Simulation summary

* gas-phase formation of TiHCl3 and Al(CH3)3 from Ti(CH3)Cl3 and AlH(CH3)2 via ligand exchange: ωB97X-D3(BJ) Ti-H distance (new bond in the first product) 1.65 Å, Ti-H Mayer bond order (new bond in the first product) 0.97, Hirshfeld charge on the Ti in the first product 0.44 e, Al-C distance (new bond in the second product) 1.96 Å, Al-C Mayer bond order (new bond in the second product) 1.05, Hirshfeld charge on the Al in the second product 0.59 e